## SnZrSi2O8 in I-4
r2SCAN results
onset energy of strong light absorption (abs. coeff. 10/μm): 4.479 eV
reflectance R at λ = 589 nm: 11.78 %
refractive index n (λ = 589 nm): 2.045
k at 589 nm: 0.000
refractive index n (λ = 193 nm): 2.317
k at 193 nm: 0.504

## Cd6S5Se in R3m
PET-MAD-S 1.6 (machine-learned potential) results
average volume per atom: 25.9 Å3/atom

## Ru2Ir9Co in P4/mmm, +2.4% biaxial strain in the (001) plane
r2SCAN results
calculated bandgap energy: 0.00 eV

## Ba2SiO4 in P21/m, -3.6% (100) biaxial strain, out-of-plane dimension fixed
r²SCAN-L results
remark: doubtful
m_e*: 1.13 m₀

## CO2 in P42/mnm
SevenNet-0+D3(BJ) (machine-learned potential) results
frequency of the lowest Γ-point optical mode (negative values denote imaginary frequencies): 107.3 cm-1

## In5As3S3 in Pmm2, +2.4% isotropic strain within the (010) plane
HSE06 results
a: 4.290 angstrom
unit-cell parameter b: 12.42 angstrom
c-axis lattice parameter: 6.154 angstrom
ρ: 4.532 g/cm^3
mean nearest-neighbour distance: 2.528 angstrom
shortest center-to-vertex distance in the S coordination polyhedron: 2.394 angstrom

## AlCuCo2 in P4/mmm
r2SCAN results
remark: doubtful: it relaxed to a cell whose proportions differ from the given one's by over 8%
frequency of the lowest Γ-point optical mode (negative values denote imaginary frequencies): 182.6 cm-1

## Ni3PtFe2Mn2 in C2/m
PBEsol+DMFT results
maximum long-time d-shell magnetic moment in the paramagnetic phase: 3.200 Bohr magnetons
highest instantaneous on-site magnetic moment of the d electrons: 3.441 Bohr magnetons